Computed values

Formula & Space group & Functional & Result \\
\hline
C11H10N2O3 & P21/m & r2SCAN meta-GGA & r2SCAN gap without the coupling 1.75 eV \\
LaPt2SnSb & P4/nmm & r2SCAN meta-GGA & electrons per atom (filled shells, Sb 5p) 3.4; band centre from the Fermi level (filled shells, Sb 5p) -4.15 eV \\
RbK2MoO4 & Fmm2 & HSE06 hybrid DFT & sizes of the largest moments within atomic spheres (Mo) 0.39 μB \\
Ca3Ag8 & C2/m & r2SCAN meta-GGA & absorption of a small sphere in water (400 to 700 nm) 41 μm²/μm³; absorption of a small sphere in water (700 to 1350 nm) 4.3 μm²/μm³ \\